Co5PdGe3 (Amm2) / PBEsol / formation energy -0.15 eV/atom